HSE06 predicts that Zn3Te2Se [Cc] has a calculated lowest direct bandgap of 2.23 eV and a calculated E$_g$ (with SOC) of 1.99 eV.